Crystal  System  Functional  Remark  Removal energy at the easiest site found, with any ligands taken from the surface [eV]
initially bare Si(111), with adatoms and rest atoms (2×2), after adsorbing 2.6 Br per nm²  removal of one surface atom as SiBr2(g), 1.53 nm² cell  RPBE//r²SCAN+rVV10  not checked against measurements; an upper bound  3.27